DFT results

HSE06 predicts that the Ti vacancy in rutile O$_{2}$Ti (charge 0, spin 1, about C1 symmetry, nucleus: Ti with 6 O at 1.80 to 2.06 Å, 4.04 Å from the atom with the most spin) (remark: the state is in doubt) has a principal ⁴⁷Ti hyperfine value (smallest in size) of -0.23 MHz, a principal ⁴⁷Ti hyperfine value (middle in size) of -0.24 MHz, a principal ⁴⁷Ti hyperfine value (largest in size) of -0.55 MHz and a core-polarization part of the isotropic ⁴⁷Ti hyperfine coupling of 0.01 MHz.